Task: estimate the r2SCAN result for Sr2La3PaN6 (space group C2/m, monoclinic).
Answer: average net Bader charge per Sr atom 1.45 e, average net Bader charge per La atom 1.79 e, average net Bader charge per Pa atom 2.46 e and average net Bader charge per N atom -1.79 e

Task: estimate the r2SCAN result for Sr2Au4In5 (space group Immm, orthorhombic).
Answer: average net Bader charge per Sr atom 1.38 e, average net Bader charge per Au atom -0.88 e and average net Bader charge per In atom 0.15 e

Task: estimate the r2SCAN+U result for Zn2VO4 (space group C2/m, monoclinic).
Answer: average net Bader charge per Zn atom 1.34 e, average net Bader charge per V atom 2.22 e and average net Bader charge per O atom -1.23 e

Q: What does r2SCAN+rVV10 give for CsYInTe3 (space group P2_1/m, monoclinic)?
A: The average net Bader charge per Cs atom is 0.78 e, the average net Bader charge per Y atom is 1.85 e, the average net Bader charge per In atom is 0.50 e and the average net Bader charge per Te atom is -1.04 e.